| Crystal | Symmetry | System | Functional | Remark | ²⁹Si principal hyperfine coupling constant (smallest in magnitude) [MHz] | Intermediate-magnitude principal value of the ²⁹Si hyperfine tensor [MHz] | Largest-magnitude principal value of the ²⁹Si hyperfine tensor [MHz] |
|---|---|---|---|---|---|---|---|
| diamond cubic silicon | Fd-3m | gold on a lattice site paired with a sodium interstitial, charge +1, spin 1/2, about Cs symmetry, nucleus: Si with 4 Si at 2.35 to 2.47 Å and 1 Na at 2.77 Å, 4.46 Å from the atom with the most spin, mean of 2 alike | HSE06 | the ground state is unsure; the isotropic part lacks core polarization | -6.79 | -7.23 | -14.1 |